According to r2SCAN meta-GGA, the neutral H interstitial (H_i) in Zn3STe2 (P63mc) (36-atom supercell) has a net spin moment of the cell of 1 μB and a largest spin moment on one atom of 0.129 μB.
At the r2SCAN meta-GGA level, the neutral Cd vacancy (VCd) (site 2 of 3) in Cd3Zn5S4Se4 (P3m1) (48-atom supercell) (remark: doubtful: the moment doesn't fit the electron count, so bands are partly filled on this k-mesh) shows a net spin moment of the cell of 0.750 μB and a largest spin moment on one atom of 0.102 μB.
At the DFT-LDA level, Cu incorporated on the Ni sublattice (CuNi) (site 1 of 3) in Fe3CoPtNi3 (Fmmm) (with 16.7% copper) (remark: doubtful) shows a net spin moment of the cell of 21.87 μB.
According to GGA-PBEsol, Cd substituting for Y (site 2 of 2) in YInO3 (P63cm) (1 in 6) has a net spin moment of the cell of 1.001 μB and a largest spin moment on one atom of 0.111 μB.